Calculated properties

| crystal | symmetry | method | result |
|---|---|---|---|
| P2O3F4 | Pcca | HSE06 hybrid DFT | calculated band gap E_g 7.8 eV |
| CoVBr6 | C2/m | r²SCAN+U+rVV10 | splitting between the top valence band and the next same-spin band 0.01 eV |